DFT results

Y2HfPt3Si4 (space group P-4m2)
functional: HISS
D(E) averaged from about 0.4 eV below to about 0.4 eV above E$_{F}$: 0.234 states/eV per atom

La$_{2}$ZnGe (space group Fm$\bar{3}$m), calcium substituting for lanthanum, 1-in-16 replacement
functional: DFT (PBEsol)
cell parameter a: 7.362 Å
mean distance between the dopant and its 8 nearest neighbours: 3.159 Å
per-atom volume change ΔV/V$_{0}$: -0.354 %

NbMo (space group Pm-3m), (110) surface, 11.3 Å film
functional: DFT (PBEsol)
calculated VBM–CBM gap: 0.00 eV

KPbBi (space group P63mc), (10-10) surface, 4.0 Å film
functional: HSE06 hybrid DFT
E$_{vac}$ − E$_{VBM}$: 4.30 eV

Sr$_{2}$MgRhO$_{6}$ (space group I4/m), (100) surface, slab thickness = 11.0 Å
functional: HSE06 hybrid DFT
remark: not the ground state; doubtful
E$_{vac}$ − E$_{VBM}$: 5.53 eV

BaSr$_{2}$Te$_{2}$S (space group C2/c)
functional: DFT-LDA
remark: doubtful: it includes the strain energy of another functional's geometry
excess enthalpy over a mechanical mixture of C2/c BaSr$_{2}$S$_{3}$ and C2/c BaSr$_{2}$Te$_{3}$: 42.98 meV atom⁻¹

CoS2Cl2 (space group C2/m), (001) surface, 7.0 Å film
functional: TM
remark: doubtful: a missing or small moment may come from starting with too little spin, or none
electron work function: 5.89 eV

YSc$_{2}$Te$_{4}$ (space group C2/m)
functional: HSE03
calculated VBM–CBM gap: 0.00 eV

Ga3As2Sb (space group Cmc21), (110) surface, 4.0 Å film
functional: HSE06 hybrid DFT
E$_{vac}$ − E$_{VBM}$: 5.80 eV

HfTaNiSi$_{2}$ (space group C2/m), (010) surface, slab thickness = 3.8 Å
functional: r²SCAN+rVV10
remark: doubtful: it includes the strain energy of another functional's geometry
specific surface energy: 2.69 J/m²

InGa3Se3S (space group R3m), neutral Ga vacancy (next to 1 Ga and 3 Se), 32-atom cell, from the pure elements
functional: HSE06+D3(BJ)
remark: doubtful: it includes the strain energy of another functional's geometry
defect formation energy: 3.57 eV

In5As2Sb3 (space group C2/m)
functional: r2SCAN meta-GGA
D(E) averaged from about 0.4 eV below to about 0.4 eV above E$_{F}$: 0.502 states/eV per atom

AuGa5Te8 (space group P-42m), neutral Ga-on-Te antisite (next to 1 Au and 2 Ga), 28-atom cell, from the pure elements
functional: r2SCAN meta-GGA
defect formation energy: 1.41 eV

RbNiInCl6 (space group P312)
functional: PBEsol+DMFT
highest long-lived on-site d-electron moment in the paramagnetic (PM) phase: 1.883 Bohr magnetons
maximum instantaneous local moment of a d shell: 1.915 Bohr magnetons

Pt$_{3}$In$_{4}$ (space group R$\bar{3}$m), neutral platinum self-interstitial, 28-atom simulation cell
functional: rVV10
D(E) averaged from about 0.4 eV below to about 0.4 eV above E$_{F}$: 0.419 states/eV per atom

BaZrPd$_{2}$Sb$_{2}$ (space group P$\bar{3}$m1), (11$\bar{2}$0) surface, slab thickness = 9.1 Å
functional: PET-OMat-S (machine-learned potential)
specific surface energy: 0.76 J/m²